Simulation summary

Ir3PtGa4 (P4/mmm)
functional: DFT-r2SCAN
C11: 399 GPa
C12: 109 GPa
C13: 188 GPa
C33: 282 GPa
C44: 36.2 GPa
C66: 62.8 GPa

Sr3Ni2O6 (I4/mmm)
functional: r2SCAN+U
remark: metallic, and in good metals electrons carry most of the heat
K/μ: 1.85
speed of longitudinal sound waves: 6.01 km s⁻¹
shear-wave speed cs: 3.37 km s⁻¹
average acoustic velocity: 3.75 km s⁻¹
TD: 472 K
κL,min: 1.3 W/(m K)

La6RuBi2 (P-62m)
functional: r2SCAN+rVV10
distance between the nearest lanthanum and ruthenium atoms: 2.95 angstrom
distance between the nearest lanthanum and bismuth atoms: 3.42 angstrom

BaZnF4 (Pnma)
functional: r2SCAN shifted to the HSE06 gap
optical absorption edge at 1 μm⁻¹ (direct transitions only): 8.21 eV
computed absorption onset relative to the band gap: 1.19 eV
optical absorption edge at 10 μm⁻¹ (direct transitions only): 8.78 eV
α at 589 nm (direct transitions only): 0.00 per μm
theoretical maximum power conversion efficiency of a 0.5 μm thick solar cell from direct absorption: 0.0 %

Ba6In2NF (Fm-3m)
functional: r2SCAN+rVV10
magnetization M: 0.17 μ_B/atom

ordered Sr3Sb1.5P0.5 (P2_1/c)
functional: r2SCAN+rVV10
cell volume per atom: 38.6 A^3/atom

Sm3Sb5O12 (I-43m)
functional: DFT-HSE06
remark: 4f levels left out
computed energy gap: 4.26 eV

Ca2Pd6SiB (R-3m)
functional: DFT-r2SCAN
ε″ (interband, 3 eV): 8.8
ε″ (interband, 5 eV): 4.9

CsLiCdO2 (C2/m)
functional: DFT-r2SCAN
conduction-band effective mass along b: 0.31 m₀
effective mass of electrons at an angle of 13° to the normal of the (100) plane: 0.34 m₀
electron effective mass me* at 13° from c: 0.52 m₀

CoPdO4 (P2_1/c)
functional: r2SCAN+U
mean atoms-in-molecules (AIM) charge on Co: 1.64 e
mean atoms-in-molecules (AIM) charge on Pd: 1.63 e
mean atoms-in-molecules (AIM) charge on O: -0.82 e

Tl2WOCl5 (I4mm)
functional: r2SCAN+U+rVV10
basal-plane hole effective mass: 3.2 m₀
effective mass of holes in the c direction: 1.4 m₀

Sc2IrAg (Fm-3m)
functional: DFT-r2SCAN
unscreened Drude ħω_p: 4.66 eV
position of the lowest plasmon resonance: 12.63 eV
−Re(ε)/Im(ε) at a wavelength of 633 nm: 0.25
solar absorptance of an opaque sample: 45 %
daylight transmission at 10 nm thickness: 42 %
average interband ε₂ between 800 and 2500 nm: 29

BaGdAgTe2Se (Cmcm)
functional: r2SCAN+rVV10
EFG Vzz (Gd): -2.90 ×10²¹ V/m²
asymmetry parameter of the electric field gradient at Gd: 0.94
Gd NQCC (absolute value): 89.1 MHz
highest nuclear quadrupole resonance frequency of gadolinium: 50.7 MHz
EFG Vzz (Te): 12.9 ×10²¹ V/m²
asymmetry parameter of the electric field gradient at Te: 0.11

Pt2ZrGa (Fm-3m)
functional: DFT-r2SCAN
number of electrons in occupied 5d states per Pt atom: 9.0
Pt 5d-band center vs. EF (occupied states): -3.82 eV
number of electrons in occupied 4d states per Zr atom: 2.9
Zr 4d-band center vs. EF (occupied states): -3.63 eV
number of electrons in occupied 4s states per Ga atom: 1.2
Ga 4s-band center vs. EF (occupied states): -7.36 eV

Zr6C2O (Pnnm)
functional: DFT-r2SCAN
ε″ (interband, 0.5 eV): 61
ε″ (interband, 0.75 eV): 46
ε″ (interband, 1 eV): 32
ε″ (interband, 1.25 eV): 27
ε″ (interband, 1.5 eV): 19
ε″ (interband, 2 eV): 13

ScRhPt6 (P4/mmm)
functional: DFT-r2SCAN
magnetization M: 0.29 μ_B/atom

Rb2AgCl3 (Pnma)
functional: r2SCAN+rVV10
C11: 28.1 GPa
C12: 18.7 GPa
C13: 14.8 GPa
C22: 33.6 GPa
C23: 14.0 GPa
C33: 32.7 GPa

Zr3Mn2Al (P4/mmm)
functional: DFT-r2SCAN
cell volume per atom: 19.0 A^3/atom

RbNa2CeCl6 (R3)
functional: r2SCAN+U shifted to the HSE06 gap
long-wavelength limit of the optical refractive index n∞: 1.55
clamped-ion dielectric permittivity ε(∞): 2.40
index of refraction n for 589 nm light: 1.56
birefringence Δn at long wavelengths: 0.003
optical anisotropy Δn (589 nm): 0.003
Abbe coefficient: 61

RuPt (R-3m), 99Ru Mössbauer spectrum
functional: DFT-r2SCAN
δIS (Ru, rel. to Ru metal): -0.06 mm/s
Ru quadrupole coupling constant: 0.10 mm/s
EFG Vzz (Ru): 1.27 ×10²¹ V/m²
asymmetry parameter of the electric field gradient at Ru: 0.00

TaNb2Zn (P4/mmm)
functional: DFT-r2SCAN
average Bader volume of Ta: 18.3 Å3
average Bader volume of Nb: 16.9 Å3
average Bader volume of Zn: 16.0 Å3

Ag5AuF8 (I-4)
functional: DFT-r2SCAN
E_f: -1.17 eV per atom

SrRhAl5 (P4/mmm)
functional: DFT-r2SCAN
product of resistivity and electron mean free path along the least favourable axis: 28.6 ×10⁻¹⁶ Ω m²

Sr3Zn4Ga4 (Immm)
functional: DFT-r2SCAN
ε″ (interband, 3 eV): 10
ε″ (interband, 5 eV): 5.1